formula  space group  case  theory  remark  result
second intermediate along the H3PO4-mediated Si–N hydrolysis pathway of an aqueous Si(NHSiH3)(NH2)2-NH2 cluster representing Si3N4  -  3 further explicit waters, etchant at 1 mol/L, associative path; at this point: adduct  B3LYP-D4/C-PCM  -  Si–N(leaving group) distance 1.747 Å; angle θ between the newly formed bond and the bond to the leaving group (LG) 120 deg
the reaction CH3C(CH2)N* → CH2C(CH2)N* + H* on Al-terminated NiAl(100)  -  -  harmonic transition-state theory on optB88-vdW//rev-vdW-DF2  the same calculation in rev-vdW-DF2 missed its lab check on barriers  log10 of the forward rate constant in s⁻¹ at 200 °C 5.1; log10 of the forward rate constant in s⁻¹ at 300 °C 6.4; log10 of the forward rate constant in s⁻¹ at 400 °C 7.4; log10 of the site-normalized backward rate constant in s⁻¹ at unit coverages, 300 °C -2.6
HF-assisted oxidation by H2O2 in water of the Ge-Si bond in a GeH3-SiH3 cluster representing SiGe  -  microsolvated by 3 additional waters, 1 M etchant with its components preassociated, oxidation via a stepwise route  PBE0-D3(BJ)/SMD//B3LYP-D4  this method missed its lab check  G_rel of the reactant complex (RC) at 25 °C, with the infinitely separated reactants set to zero 22.0 kJ mol⁻¹; Gibbs free energy of the intermediate (bond intact) relative to the separated reactants at 25 °C 103.4 kJ mol⁻¹; Gibbs energy of the second transition state relative to the separated reactants (Ge-O forms, Ge-Si breaks, O-O breaks and 2 H transfers, 25 °C) 113.6 kJ/mol; relative Gibbs energy of the post-reaction complex (25 °C, separated reactants as zero) -394.9 kJ mol⁻¹
amorphous form of Ga2O3  -  Ga atom (neighbours O at 1.85, 1.88 and 1.88 Å; H at 1.66 Å; nearest metal Ga at 2.97 Å; 1.66 Å from the defect) at an O vacancy holding two H (charge 0; as two H on metals; the missing O was bonded to 3 Ga; nearest metals Ga at 1.8 Å, Ga at 1.9 Å, Ga at 2.0 Å, Ga at 2.8 Å and Ga at 3.2 Å)  HSE06 on r2SCAN geometries  such values missed their lab check; a learned potential made the glass  ⁷¹Ga quadrupolar coupling constant C_Q -14.1 MHz; η (EFG) 0.64
uncovered Ni(100) surface  -  etch step HF(g) → F (on 2 Ni) + H (on 2 Ni) (HF breaking its H-F bond), 0.96 nm^2 surface supercell  RPBE//r2SCAN+rVV10  not checked against measurements  forward activation barrier starting from the adsorbed reactant 0.31 eV; apparent activation barrier relative to the separated reactants 0.54 eV; activation energy of the reverse reaction 0.93 eV; overall activation barrier (maximum energy increase from any state to a subsequent one) 0.54 eV
Mo  Im-3m  C-P pair (interstitial C and P on Mo's site), 108-site supercell  r2SCAN  not checked against measurements; the interaction reaches far, so further shells and periodic images may matter  binding energy (most stable structure identified, positive for attraction and negative for repulsion) 0.909 eV
MgZn3Se4  P-43m  Re on Zn's site, an ordered alloy  DD-RSH-CAM  -  lower end of the stable charge-state range 0.00 e
purple plague  Fm-3m, no. 225  Os atom occupying an Au lattice site (Os_Au), Δμi ≤ 0 and vacancy E_f ≥ 0 as the only bounds on the rich limits, no limits from other compounds  r2SCAN  not checked against measurements  solution energy of Os under Au-rich conditions, relative to bulk Os 0.62 eV; solution energy of Os under Al-rich conditions, relative to bulk Os -0.84 eV
the aqueous conversion of [Hf(C6H6NO6)(OH)(H2O)3] (dodecahedral, singlet, ligand bound by 1 amine N and 3 carboxyl O) to [Hf(C6H6NO6)(OH)(H2O)] (octahedral, singlet, ligand bound by 1 amine N and 3 carboxyl O)  -  balanced by liquid water; ligand, in any protonation state: nitrilotriacetate  r2SCAN-D4/SMD//B3LYP-D4 with no outer waters  not checked against measurements  standard Gibbs free energy change at 25 °C 22.5 kJ mol⁻¹
Mg_Hf point defect in a-HfO2 sandwiched by Ru(0001) contacts  -  2.9 Å from the outermost electrode layer at interface 1, site with 5 O + 3 Ru nearest neighbours, areal density 10.5×10¹³ cm⁻²  HSE06  one site in one model; run without spin  defect-induced gain in Bader electrons of the electrode -0.81; net Bader charge of the Mg atom 1.75 e
C-type yttrium oxide  -  complex of a Si atom occupying an Y lattice site and a Ge atom occupying an Y lattice site (Si_Y–Ge_Y), charge +1, spin 1/2, on the Y site with 6 O at a mean 2.28 Å and the Y site with 6 O at a mean 2.28 Å, about C1 symmetry, nucleus: O with 1 Ge at 1.85 Å and 3 Y at 2.36 to 2.48 Å, 1.85 Å from the atom with the most spin  DD-PBE0 on HSE06 geometries  this charge is never the stable one  ¹⁷O hyperfine coupling (Axx + Ayy + Azz)/3 -29.6 MHz; electron–nuclear dipolar coupling constant T for ¹⁷O (A∥ = A_iso + 2T) -9.35 MHz; quadrupolar coupling constant χ of oxygen-17 -4.97 MHz; spin density integrated over the atom's Voronoi cell 0.056 electrons
monoclinic zirconia  P2_1/c, no. 14  complex of the H interstitial and a Sc atom occupying a Zr lattice site (H_i–Sc_Zr), charge -1, spin 1/2, about C1 symmetry, nucleus: Sc with 7 O at 2.09 to 2.23 Å and 1 H at 2.27 Å, part of the defect, 4.18 Å from the atom with the most spin  DD-PBE0 on HSE06 geometries  not checked against measurements; this charge is never the stable one  CQ(⁴⁵Sc) 5.88 MHz
C  Fd-3m  Ni on C's site, charge -2, spin 1, about C3v symmetry, nucleus: Ni with 4 C at 1.77 to 1.78 Å, part of the defect and with the most spin  PBEsol on HSE06 geometries  not checked against measurements  nuclear quadrupole coupling constant e²qQ/h of ⁶¹Ni -72.7 MHz
hydroxylated anatase TiO2(001) with 4.7 terminal OH/nm²  -  reaction (O)2Ti(NMe2)2* + H2O → (O)2Ti(NMe2)(OH)* + HNMe2 (co-reactant's ligand exchange; following O-H* + Ti(NMe2)4 → O-Ti(NMe2)3* + HNMe2 and then O-H* + O-Ti(NMe2)3* → (O)2Ti(NMe2)2* + HNMe2; the grafted Ti is bonded to two O of the surface), periodic surface cell, 1.28 nm²  r2SCAN+rVV10  this method missed its lab check on barriers; other bonds change too; the starting fragment isn't quite the equation's  surface reaction barrier from the adsorbed reactant, E_act 0.79 eV
cubic indium oxide  -  As atom occupying an O lattice site (As_O), charge +2, spin 1/2, about C1 symmetry, nucleus: In with 5 O at 2.08 to 2.22 Å and 1 As at 2.70 Å, 2.7 Å from the atom with the most spin  r2SCAN on HSE06 geometries  this charge is never the stable one; the isotropic part lacks core polarization  Fermi contact hyperfine parameter a of ¹¹⁵In 17.8 MHz; ¹¹⁵In dipolar hyperfine coupling T (A∥ = A_iso + 2T) 12.7 MHz
Si(100)-(2×1), with one H on each dimer atom  -  band of the bend of CH bonded to two C and Ru (the 5th highest in wavenumber of 5 such; one mode per cell) at the reacting site after the step Si-H* + Ru(EtCp)(dmpd) → Si-Ru(EtCp)* + Hdmpd (dmpd = 2,4-dimethylpentadienyl), 1.2 nm² cell  rev-vdW-DF2  not checked against measurements; the product may have lower forms  out-of-plane IR intensity per cell 6.9 km/mol
2H-molybdenum ditelluride  -  Mn interstitial (Mn_i)  HSE06  -  Mn–Te nearest-neighbour bond length for charge +1 2.75 Å; Mn–Mo nearest-neighbour bond length for charge 0 2.38 Å; Mn–Mo nearest-neighbour bond length for charge -1 2.40 Å
cleavage of the Ge–Ge bond in the Ge cluster model GeH(GeH3)2-GeH3 by aqueous NH2O⁻  -  3 additional explicit water molecules, 1 M etchant, direct pathway without adduct formation  B3LYP-D4/C-PCM  this method missed its lab check; ωB97M-V's barriers for Ge and SiGe are far above those from measured etch rates  G(top) − G(bottom) at 25 °C for the two points that set the ωB97M-V barrier 128.1 kJ mol⁻¹
SrO  Fm-3m  (211) surface, 15.8 Å slab, with a stepped cut in a cell of 7.30 × 8.94 Å, for the O atom 0.13 Å below the outermost atom  r2SCAN  may depend on the slab's thickness  q_Bader -1.52 e; nearest O–Sr separation 2.284 Å
Nb4N3  I4/mmm, no. 139  Li interstitial (Li_i)  RPBE on r2SCAN geometries  not checked against measurements  heat of solution of Li from bulk lithium 3.31 eV
N on O's site near the interface of SiO2 on the polar faces of 4H-SiC  -  0.9 Å into the amorphous SiO2 from interface 1, the Si face, (0001), of 4H-SiC against SiO2, at a site bonded to 2 Si  TASK  one site in one model; its rebonding leaves an atom further out short of a bond; the same calculation in HSE06 missed its lab check  effective correlation energy U (negative for negative-U behavior), charge state 0 1.33 eV
NbBr5 adsorbed on Si-terminated NbSi2(10-12) precovered with 16.9 Nb per nm²  -  1.53 nm² cell  optB88-vdW//rev-vdW-DF2  the same calculation in rev-vdW-DF2 missed its lab check on clean surfaces; the surface itself rearranges; a bond is so stretched that an adsorbate may be little more than its pieces; the layer rearranges into a lower form than its reference; an adsorbed state may be short-lived; it may split as it lands; the layer is metastable  adsorption energy (negative values indicate binding) -6.68 eV
hydroxylated (0001) slab of wurtzite ZnO (bridging OH: 5.6 nm⁻²)  -  surface O atom (bonded to Zn, and to Hf of the adsorbate; accepting an H bond from O; 0.6 Å above the adsorbate-free surface's top heavy atom) beside intact adsorbed HfCl4, surface concentration Γ = 0.92 nm⁻²  r2SCAN+rVV10  the slab has an unscreened polarization field; a bond of the surface opens  oxygen–zinc bond length 1.96 Å; O–Hf bond length to the adsorbate 1.84 Å; d(H···A) of the H-bond accepted from O 1.75 Å
gaseous BClI2  -  name: chlorodiiodoborane  G0W0@ωB97X-D3(BJ)//ωB97X-D3(BJ)  not checked against measurements  IE of occupied level 10, numbered from the top with degenerate levels merged 21.5 eV; IE of occupied level 11, numbered from the top with degenerate levels merged 22.3 eV; IE of occupied level 12, numbered from the top with degenerate levels merged 26.4 eV
TiN(100) (clean surface)  -  Mo atom (bonded to O and 4 Cl, and to N of the surface) of intact adsorbed MoOCl4, surface concentration Γ = 0.86 nm⁻²  RPBE ΔSCF on r2SCAN+rVV10 geometries  its lab check passed, but had no case like this; partly dissociated, with a bond stretched by over 18%; may be in another magnetic state; its calibration, in a metal, may not carry over; less sure for a transition metal in a compound  Mo 3d5/2 core-level binding energy relative to EF (calibrated against one experimental peak) 228.56 eV
4H-SiC  P63mc  Sc on Si's site next to Sc on Si's site, 4H polytype, charge -1, spin 1/2, on the quasi-cubic site of Si and the quasi-cubic site of Si, about C1 symmetry, nucleus: C with 4 Si at 1.87 to 1.90 Å, 2.92 Å from the atom with the most spin  r2SCAN on HSE06 geometries  -  spin density integrated over the atom's Voronoi cell 0.026 electrons
reaction Al(C2H5)2(dmap)* → Al(C2H5)(dmap)* + C2H5* on Al/Cu-terminated θ-CuAl2(101)  -  dmap: 1-dimethylamino-2-propoxide  rev-vdW-DF2  this method missed its lab check  activation energy from the adsorbed reactant 0.62 eV; apparent activation energy relative to the gas-phase reactant -0.98 eV
a single Sn adatom on bare TiC(100)  -  -  rev-vdW-DF2  the same calculation in r2SCAN+rVV10 missed its lab check on barriers  lowest-barrier direction's hop activation energy 0.068 eV
polar o-HfO2 with 6.25% of the cations replaced by Y and 1.56% of the O sites left vacant as compensation  -  (001) film, in-plane biaxial strain -1%, a single quasi-random Hf30Y2O63 configuration, best (lowest) unconstrained path found for reversing P in 32 f.u.  PBEsol  not checked against measurements; the path passes a structure below both polar states  barrier height for polarization switching 30.2 meV per formula unit
amorphous In-Ga-Zn-O (In:Ga:Zn = 3:1:1)  -  O atom (bonded to 3 In and 1 Zn; 2.64 Å from the defect) at an O vacancy (charge 0; the missing O was bonded to 2 In and 2 Zn; nearest metals Zn at 1.4 Å, Zn at 1.5 Å, In at 2.4 Å, In at 2.6 Å and Zn at 3.6 Å)  LAK on r2SCAN geometries  such values missed their lab check; a learned potential made the glass  C_Q(¹⁷O) 2.35 MHz
amorphous In-Ga-Zn-O (In:Ga:Zn = 2:1:2)  -  O atom (bonded to 2 In and 2 Zn at 2.02 to 2.56 Å), defect-free quenched configuration #6  LAK on r2SCAN geometries  such values missed their lab check; a learned potential made the glass  C_Q(¹⁷O) 3.70 MHz
ordered Ga0.125Al0.875N  Cm, no. 8  Re atom occupying a Ga lattice site (Re_Ga), alloy with an ordered atomic arrangement  r2SCAN with HSE06 band edges  spin-orbit coupling matters here, and is left out; less sure for a partly filled d or f shell; the host's gap may be too narrow  (-/2-) double acceptor level above the valence band 4.92 eV; (-/2-) double acceptor level below the conduction band 0.31 eV